Computed values

Formula  Symmetry  Functional  Electronic density of states near the Fermi level (within about 0.2 eV) [states/eV per atom]  Fermi-surface average of vF [10⁵ m/s]
TiCoNiAl  Pmmm  GGA-PBE  0.840  3.125